Computed values

At the r2SCAN on r2SCAN+rVV10 geometries level, a free-standing (111) film of 5 cation layers cut from polar orthorhombic (Pca21) Hf0.5Zr0.5O2 (polar axis c, Hf and Zr in alternate planes, at +3% biaxial strain, with 1 × (OH⁻ added on the positive face and H⁺ added on the negative face) per 48 Å² cell) (remark: not checked against measurements; sensitive to the arrangement of H) shows a vacuum level at the polarization's positive face minus that at its negative face of 0.94 eV.
At the PBEsol on r2SCAN+rVV10 geometries level, an unsupported (001) nanosheet comprising 8 cationic layers of orthorhombic Pca21-HfO2 (polar axis c, with 2 H2O taken up on each face per 26 Å² cell, faces named by its polarization as cut) (remark: not checked against measurements; the film left that phase as it relaxed, and what it became depends on the search; sensitive to the arrangement of H) shows a vacuum level at the polarization's positive face minus that at its negative face of -0.45 eV.